Simulation summary

SrLaGa4 [I-4m2], at the lattice parameters of SrLaSi4
functional: HISS
theoretical electronic band gap: 0.00 eV